Computed values

SrLu$_{2}$S$_{4}$ (Pnma, orthorhombic) | r2SCAN | E$_{form}$: -2.41 eV atom⁻¹
Ca$_{2}$MoO$_{5}$ (C2, monoclinic) | r2SCANh | E$_{form}$: -2.78 eV atom⁻¹
Y$_{6}$CdSi$_{2}$ (Immm, orthorhombic) | r2SCAN | E$_{form}$: -0.55 eV atom⁻¹
Ni$_{2}$CoSe$_{4}$ (Cm, monoclinic) | r2SCAN+rVV10 | E$_{form}$: -0.34 eV atom⁻¹
shandite Rh$_{3}$Sn$_{2}$S$_{2}$, spin-paired calculation | r2SCAN | E$_{form}$: -0.55 eV atom⁻¹
Li$_{5}$Cu$_{2}$Ni$_{3}$O$_{10}$ (P-1, triclinic) | r2SCAN | E$_{form}$: -1.42 eV atom⁻¹
HgIn$_{2}$O$_{4}$ (Fd-3m, cubic) | HSE06 | E$_{form}$: -1.23 eV atom⁻¹
B32 LiCd | r2SCAN | E$_{form}$: -0.26 eV atom⁻¹